First-principles data

hexagonal Ta<sub>6</sub>Ga<sub>5</sub> intermetallic in P6<sub>3</sub>/mmc
functional: DFT (r2SCAN)
cell volume per atom: 17 Å³/atom